First-principles data

## diamond cubic Si [Fd-3m, no. 227], Ge–Au complex (Ge_{Si}–Au_{Si}), charge +1, spin 1, about Cs symmetry, nucleus: Si with 3 Si at 2.34 to 2.36 Å and 1 Au at 2.43 Å, 2.43 Å from the atom with the most spin
r2SCAN on HSE06 geometries results
remark: the ground state is unsure; the isotropic part lacks core polarization
Fermi-contact hyperfine coupling a for silicon-29: -46.4 MHz
silicon-29 dipolar hyperfine coupling constant (A∥ − A_iso)/2: -15.4 MHz

## 4H-SiC [P63mc, no. 186], F–P complex (F_{i}–P_{Si}), 4H polytype, charge +1, spin 1/2, on the quasi-cubic site of Si, about C1 symmetry, nucleus: Si with 4 C at 1.86 to 1.90 Å, 1.9 Å from the atom with the most spin
HSE06 results
remark: this charge is never the stable one; the isotropic part lacks core polarization
Fermi-contact hyperfine coupling a for silicon-29: 13.5 MHz
silicon-29 dipolar hyperfine coupling constant (A∥ − A_iso)/2: 0.72 MHz

## zinc-blende Si0.5Ge0.5, Hg substituting for Si, an ordered alloy, charge +1, spin 3/2, about Td symmetry, nucleus: Si with 4 Ge at 2.40 Å, 6.8 Å from the atom with the most spin, mean of 12 alike, the higher in isotropic coupling's size of 2 such
PBEsol on HSE06 geometries results
remark: the ground state is unsure; probably depends on the cell's size; sensitive to the k-mesh; the isotropic part lacks core polarization
Fermi-contact hyperfine coupling a for silicon-29: 0.61 MHz
silicon-29 dipolar hyperfine coupling constant (A∥ − A_iso)/2: -0.20 MHz

## sinoite (Si2N2O), F–F complex (F_{O}–F_{O}), charge -1, spin 1/2, about Cs symmetry, nucleus: Si with 3 N at 1.77 to 1.80 Å and 2 F at 1.89 to 1.91 Å, with the most spin, mean of 2 alike
PBEsol on HSE06 geometries results
remark: this charge is never the stable one; the isotropic part lacks core polarization
Fermi-contact hyperfine coupling a for silicon-29: -282 MHz
silicon-29 dipolar hyperfine coupling constant (A∥ − A_iso)/2: -22.4 MHz